{"formula": "α-cristobalite SiO2(101) with 4.9 single silanols per nm²", "case": "band of the Si-O stretch of OH bonded to Hf and Si (one mode per cell) at the reacting site before the step O-HfCl3* + HCOOH → O-HfCl2(O2CH)* + HCl (earlier: HfCl4 binds at O-H and loses Cl as HCl), 1.6 nm² cell", "xc": "DFT (PBEsol)", "remark": "not checked against measurements; less sure, as it couples to atoms that were held; rough, from few k-points", "total in-plane IR intensity per cell (both components added) [km/mol]": 440}
{"formula": "aqueous cleavage of the Si-O bond of Si(OH)3-OH by water (helped by H2PO4⁻)", "case": "3 further explicit waters, etchant at 1 mol/L, associative path", "xc": "LC-ωPBE-D3(BJ)/SMD//B3LYP-D4", "remark": "this method missed its lab check", "Gibbs free energy of association of the separated reactants into the reactant complex at 25 °C [kJ mol⁻¹]": 0.3, "Gibbs energy change from the separated reactants to the first intermediate (adduct) at 25 °C [kJ mol⁻¹]": 56.7, "free energy of the hydrogen-transfer transition state TS2 with respect to the isolated reactants at 25 °C [kJ mol⁻¹]": 56.8, "Gibbs free energy of the second intermediate (adduct) relative to the separated reactants at 25 °C [kJ mol⁻¹]": 48.3, "G_rel of the 3rd TS (Si-O bond-breaking step, T = 25 °C, zero at isolated reactants) [kJ mol⁻¹]": 57.9, "Gibbs energy ΔG of the post-reactive complex relative to the reactants at infinite separation (25 °C) [kJ mol⁻¹]": 11.5}
{"formula": "Si(001) with an overlayer of HfO2", "case": "O vacancy with added 2 H (charge 0; at the interface; nearest its centre are Si at 1.2 Å, H at 1.5 Å and O at 1.5 Å) in a stack", "xc": "PBEsol on HSE06 geometries", "remark": "atoms' shifts narrowly missed their lab check; one small model of the interface", "defect-induced O 1s XPS binding energy shift in the initial-state approximation for the one atom of the lower-valued of 2 types located 4.6 Å from the center of the defect [eV]": -0.08, "initial-state contribution to the defect-induced O 1s binding-energy shift ΔE_B of an individual atom 4.6 Å from the defect center (algebraically higher of 2 distinct shifts at that distance) [eV]": 0.03, "defect-induced initial-state Si 2p core-level shift for one atom 5.2 Å from the defect center [eV]": 0.01, "defect-induced initial-state Si 2p core-level shift for one atom 5.4 Å from the defect center [eV]": 0.01, "defect-induced initial-state Si 2p core-level shift for one atom 5.5 Å from the defect center [eV]": 0.01}
{"formula": "amorphous In-Ga-O with In:Ga = 1:5", "case": "In atom (bonded to 7 O; to 6 O without the defect; 2.68 Å from the defect) at interstitial H (charge -1; as a hydroxyl; nearest metals Ga at 2.6 Å, In at 2.7 Å, Ga at 2.8 Å, Ga at 3.1 Å and Ga at 3.2 Å)", "xc": "DFT (r2SCAN)", "remark": "not checked against measurements; a learned potential made the glass; metals trap two of the electrons, and in HSE06 such forms are almost never as stable as charge +1; includes a lasting rearrangement of the glass; without the cell's charged background, about 0.2 eV higher per unit of positive charge; with the core hole its sign may differ", "initial-state indium 1s core-electron binding energy minus its mean value in the film without defects [eV]": -0.17, "defect-induced initial-state shift in the In 1s binding energy of the same atom [eV]": 0.02}
{"formula": "gaseous Nb(CF3)Cl4", "case": "name: tetrachloro(trifluoromethyl)niobium", "xc": "binary-encounter-Bethe (BEB) theory on Hartree-Fock orbitals with an ωB97M-V threshold", "remark": "not checked against measurements", "Maxwellian electron-impact ionization rate coefficient at T_e = 2 eV [m³/s]": 1.6e-16, "Maxwellian electron-impact ionization rate coefficient at T_e = 3 eV [m³/s]": 1.9e-15, "Maxwellian electron-impact ionization rate coefficient at T_e = 5 eV [m³/s]": 1.6e-14, "Maxwellian electron-impact ionization rate coefficient at T_e = 10 eV [m³/s]": 1e-13}
{"formula": "amorphous multicomponent oxide with In, Ga and Zn cations in a mole ratio of 2:3:1", "case": "In atom (bonded to 6 O; 3.68 Å from the defect) at interstitial H (charge -1; as H on metal; nearest metals Ga at 1.9 Å, Ga at 2.0 Å, In at 2.0 Å, Zn at 2.6 Å and In at 3.3 Å)", "xc": "DFT (r2SCAN)", "remark": "such values missed their lab check, which had only other elements; a learned potential made the glass; usually not the lowest form at this charge", "¹¹⁵In NMR quadrupolar coupling parameter C_Q [MHz]": 103, "quadrupolar asymmetry": 0.50}
{"formula": "(0001)-oriented α-Al2O3 with a hydroxylated surface (15.3 bridging OH sites/nm²)", "case": "band of the scissor of CH2 bonded to two C (mixed with the bend of CH bonded to two C and Ru; 2 modes per cell) at the reacting site after the step Ru(chd)(CO)3 → Ru(chd)(CO)2* + CO (chd = 1,3-cyclohexadiene), 1.4 nm² cell", "xc": "r²SCAN+rVV10", "remark": "the product may have lower forms", "share of the assigned vibration in the band [%]": 65}
{"formula": "aqueous-phase scission of the silicon–tin bond in SiH2(OH)-SnH3 (a molecular model for SiGeSn) by the F⁻ ion", "case": "3 further explicit waters, etchant at 1 mol/L, associative path", "xc": "LC-ωPBE-D3(BJ)/SMD//B3LYP-D4", "remark": "this method missed its lab check; the change with temperature is unreliable; rough, as its top isn't a saddle", "per-bond log10 TST rate (rate in s⁻¹) for 1 M etchant at T = 80 °C": 5.1}
{"formula": "an N vacancy with added H near the interface of Si3N4 on the polar faces of GaN", "case": "1.2 Å into the amorphous Si3N4 from interface 1, the Ga face, (0001), of GaN against Si3N4", "xc": "hybrid DFT (HSE06)", "remark": "one site in one model; the passivant doesn't stay bonded at the defect; not checked against measurements", "energy change upon passivation, with atoms supplied by or released as H2 molecules and the Fermi energy at the center of the GaN bandgap (negative when exothermic) [eV]": -0.59}
{"formula": "wurtzite AlN", "case": "Ca–Ti complex (Ca_Al–Ti_Al), charge -1, spin 1/2, about Cs symmetry, nucleus: Al with 4 N at 1.86 to 1.90 Å, 3.12 Å from the atom with the most spin, mean of 2 alike", "xc": "r²SCAN on HSE06 geometries", "remark": "the isotropic part lacks core polarization", "isotropic ²⁷Al HFCC [MHz]": 8.30, "²⁷Al dipolar hyperfine coupling b (A_∥ = a_iso + 2b) [MHz]": 0.97}
{"formula": "gaseous AgC17H34O2P in the saturated vapor over solid Ag2(thd)2(PEt3)2", "case": "molecular crystal, space group P-1, 2 formula units per primitive cell", "xc": "PBE0-D4//rev-vdW-DF2", "remark": "the same calculation in rev-vdW-DF2 missed its lab check on differences between like compounds; melting and decomposition are ignored; this method overstates metal-organics' vapor pressures, on average over tenfold; a very soft mode may overstate the entropy and pressure", "mol. frac. at temp. where VP is 1 Torr": 1}
{"formula": "Br2-driven aqueous oxidation of Si-H in the Si(OSiH3)3-H model cluster of native silicon oxide", "case": "3 further explicit waters, etchant at 1 mol/L, one-step oxidation", "xc": "ωB97M-V/SMD//B3LYP-D4", "remark": "this method missed its lab check", "gas-phase electronic term ΔE‡_gas of the Gibbs energy of activation at 25 °C [kJ mol⁻¹]": -21.6, "solvation contribution to the Gibbs free energy of activation (implicit solvent, 25 °C) [kJ mol⁻¹]": 22.3, "zero-point energy contribution to the Gibbs free energy of activation at 25 °C [kJ mol⁻¹]": 4.9, "finite-temperature enthalpy correction to the Gibbs free energy barrier (without ZPVE) at 25 °C [kJ mol⁻¹]": 0.7, "entropy correction (-TΔS) to the Gibbs activation energy at 25 °C [kJ mol⁻¹]": 57.7}
{"formula": "adsorbate-free InAs(110)", "case": "reaction GaCl3(g) → GaCl2* + Cl* (dissociative adsorption; GaCl2 goes to the As atom and Cl to the In atom) at two bonded surface atoms (bare In and bare As), 1.57 nm² cell", "xc": "ωB97M-V//r²SCAN+rVV10", "remark": "r2SCAN+rVV10 missed its lab check on barriers", "activation energy from the adsorbed state [eV]": 0.81, "E_TS relative to separated reactants [eV]": -1.51, "activation energy of the reverse reaction [eV]": 0.34}
{"formula": "one adsorbed Pb atom on an Pd(100) substrate", "xc": "transition-state theory on r²SCAN+rVV10 with PBEsol's prefactor", "remark": "this method missed its lab check on barriers; the slab's magnetism may be an artefact", "site-to-site jump frequency per path along the easiest direction at 25 °C [s⁻¹]": 3.7, "site-to-site jump frequency per path along the easiest direction at 100 °C [s⁻¹]": 820, "site-to-site jump frequency per path along the easiest direction at 250 °C [s⁻¹]": 390000, "site-to-site jump frequency per path along the easiest direction at 400 °C [s⁻¹]": 1.2e+07}
{"formula": "adsorbate-free Co (0001) facet", "case": "W atom (in C4O4W; bonded to 4 C, and to 3 Co of the surface) of the adsorbed product of the step W(CO)5* → W(CO)4* + CO* (earlier: W(CO)6 dissociates at its bond to CO), coverage 1.19 per nm²", "xc": "r²SCAN+rVV10", "remark": "the product may have lower forms", "shortest W–C bond length [angstrom]": 1.98, "maximum bond distance r_max(W–C) [angstrom]": 2.09, "shortest W–Co bond length to the surface [angstrom]": 2.53, "maximum bond length r_max(W–Co_surf) [angstrom]": 2.60, "z − z(top heavy atom of the adsorbate-free surface) [angstrom]": 2.1}
{"formula": "InGaZnO4 in a low-density amorphous state at 4.75 g/cm³", "case": "O atom (of a hydroxyl; neighbours In at 2.20 Å (which has 4 O), In at 2.25 Å (5 O), In at 2.34 Å (6 O); H at 0.972 Å; 0.97 Å from the defect) at interstitial H (charge +1; as a hydroxyl; nearest metals In at 2.5 Å, In at 2.6 Å, In at 2.7 Å, Zn at 2.9 Å and Ga at 3.2 Å), 1 eV broadening, energy scale calibrated to ZnO's measured peak", "xc": "r²SCAN with a full core hole", "remark": "such values missed their lab check; a learned potential made the glass", "O K-edge absorption threshold (taken at a cross-section of 0.25 Mb) [eV]": 533.39, "center of mass of the O K-edge XAS spectrum between 528 and 548 eV [eV]": 539.02, "O K-edge NEXAFS peak position (1st of 2) [eV]": 535.3, "O K-edge absorption peak energy (2nd of 2 peaks) [eV]": 538.2}